RuCo (space group R-3m), +5.4% shear strain between [11-20] and [1-100]; DFT (PBEsol) (remark: not the ground state); average nearest-neighbor distance ⟨d$_{NN}$⟩: 2.521 angstrom; minimum distance from Ru to its nearest neighbors: 2.521 angstrom; distance from ruthenium to the furthest atom in its first coordination sphere: 2.641 angstrom
monoclinic Mo$_{4}$S$_{5}$Se$_{3}$ (space group Pm, No. 6), (001) plane strained biaxially by +1.6%, remaining dimensions unchanged; PBE+D3(BJ); average nearest-neighbor distance ⟨d$_{NN}$⟩: 2.439 angstrom; minimum distance from Se to its nearest neighbors: 2.529 angstrom; distance from selenium to the furthest atom in its first coordination sphere: 2.543 angstrom